Sc2Pt3Si2 (scandium platinum silicide) [Pbam] by r2SCAN -> calculated density 10.82 g/cm³, energy above the convex hull of competing phases -35 meV per atom, cohesive energy 6.19 eV/atom, DOS at the Fermi level 0.17 per eV per atom
Ba2MnRhO6 (barium manganese rhodium oxide) [Fm-3m] by r2SCAN+U -> calculated density 6.88 g/cm³, energy above the convex hull of competing phases 106 meV per atom, DOS at the Fermi level 0.43 per eV per atom
cubic Laves phase lanthanum dialuminide [Fd-3m] by PBEsol -> calculated density 4.89 g/cm³, DOS at the Fermi level 0.66 per eV per atom; vs experiment: density = 4.74 g/cm³ (X-ray density)
Rb3Mn2Br7 (rubidium manganese bromide) [I4/mmm] by r2SCAN+U+rVV10 -> calculated density 3.97 g/cm³, energy above the convex hull of competing phases 11 meV per atom
SrSi2 [P42/mmc] by r2SCAN -> calculated density 3.47 g/cm³, energy above the convex hull of competing phases 47 meV per atom, cohesive energy 4.09 eV/atom, DOS at the Fermi level 0.25 per eV per atom; vs experiment: SrSi2 (cubic, P4332): density = 3.35 g/cm³
CaIn4 intermetallic [I4/mmm] by r2SCAN -> calculated density 5.86 g/cm³, cohesive energy 2.62 eV/atom, DOS at the Fermi level 0.23 per eV per atom
LiNi2MnO4 [I4/mcm] by r2SCAN+U -> calculated density 5.69 g/cm³, energy above the convex hull of competing phases 70 meV per atom, DOS at the Fermi level 0.09 per eV per atom
Ba3Al8 intermetallic [Immm] by PBE -> calculated density 3.44 g/cm³, energy above the convex hull of competing phases 45 meV per atom, cohesive energy 3.22 eV/atom, DOS at the Fermi level 0.62 per eV per atom